Computed values

r2SCAN+D3(BJ)-ATM predicts that WMoS2Se2 [P-6m2] (+1.5% uniaxial strain along [1-100]) has a volume of 19.6 Å³/atom.